Simulation summary

When Ba1 Cl4 Cr1 (space group C2/m, no. 12) is calculated with r2SCAN+U+rVV10, the hole mass (along b) is 14 m_e and the hole mass (along a) is 18 m_e.

We ran r2SCAN meta-GGA on Ag2 Li2 Sb2 Sr1 (space group R-3m, no. 166) and found that its nearest neighbours (Ag–Sb) is 2.77 Å, its nearest neighbours (Li–Sb) is 2.82 Å and its nearest neighbours (Sr–Sb) is 3.45 Å.

We ran r2SCAN meta-GGA on Al6 Cu5 Ir1 (space group Immm, no. 71) and found that its bulk modulus is 153 GPa.

When Ca2 La1 Pd1 Sr1 (space group P4/mmm, no. 123) is calculated with r2SCAN meta-GGA, the states at the Fermi level is 0.57 per eV per atom.